Simulation summary

InGaP2 in P3m1, (11-20) surface, 8.0 Å film by PBE+D3 (remark: doubtful: it includes the strain energy of another functional's geometry) -> γ_surf 0.71 J/m2
monoclinic ScYSi2O7 in C2, neutral O-site vacancy (site 2 of 4), 33-atom cell, μi = μi(pure element) by DFT (PBE) -> ΔEf 5.95 eV
tetragonal Al3As2Sb in I-4m2 by DFT (PBEsol) -> hole effective mass (harmonic mean over directions) 0.207 m_0
karelianite (V2O3), (0001) slab, 9.5 Å thick by PBE+D2 -> net magnetization 0.58 Bohr magnetons per atom
monoclinic Sn3S2Se4 in Cm by MACE-MPA-0+D3(BJ) (machine-learned potential) -> Voigt–Reuss–Hill shear modulus 18.54 GPa, VRH-averaged elastic modulus E 46.08 GPa, isotropic Poisson ratio (VRH) 0.243
cubic Fe in Fm-3m, (001) slab, 18.7 Å thick by r²SCAN+rVV10 (remark: doubtful: it includes the strain energy of another functional's geometry) -> γ_surf 4.05 J/m2 [observed: Fe (phase not stated): mean surface energy 2.1 J/m² (generally measured just below melting point)]
orthorhombic ordered AlSe0.5S0.5 in Pmn2_1, (100) slab, 3.7 Å thick by DFT (PBE) -> electron affinity 3.41 eV
monoclinic Mo2FeAgO8 in P2, neutral O-site vacancy (site 1 of 4), 24-atom supercell by DFT (PBE) (remark: not the ground state) -> largest displacement magnitude among host-lattice atoms 0.557 Å
orthorhombic ZnHgCdTe3 in Imm2, neutral Zn-on-Cd antisite, 30-atom supercell by DFT (PBE) -> mean outward NN displacement Δr around the defect -0.147 Å, largest displacement magnitude among host-lattice atoms 0.157 Å
orthorhombic GaSBr in Pmmn by PBE0@PBE -> calculated bandgap 2.97 eV
monoclinic ordered Ga0.75Al0.25As0.75Sb0.25 in Cm, (010) slab, 10.2 Å thick by MACE-MPA-0 (machine-learned potential) -> γ_surf 0.54 J/m2
cubic BN, (110) slab, 7.7 Å thick by DFT (PBE) -> mean nearest-neighbour distance 1.516 Å, z_max − z_min of the slab's atomic positions 6.400 Å, min. internuclear distance 1.460 Å
hexagonal PdTiGe in P-62m, (10-10) slab, 13.2 Å thick by DFT (PBE) (remark: doubtful) -> density of states N(E) averaged over approximately EF ± 0.2 eV 0.512 states/eV per atom
rock-salt LiI, (110) slab, 6.3 Å thick by DFT (PBEsol) -> mean nearest-neighbour distance 2.869 Å, z_max − z_min of the slab's atomic positions 4.216 Å, min. internuclear distance 2.779 Å
δ′-NbN in P6_3/mmc, (10-10) slab, 5.2 Å thick by DFT (PBE) -> density of states N(E) averaged over approximately EF ± 0.2 eV 0.793 states/eV per atom
hcp Au in P63/mmc, (0001) surface, 7.2 Å film by DFT-LDA -> density of states N(E) averaged over approximately EF ± 0.2 eV 0.326 states/eV per atom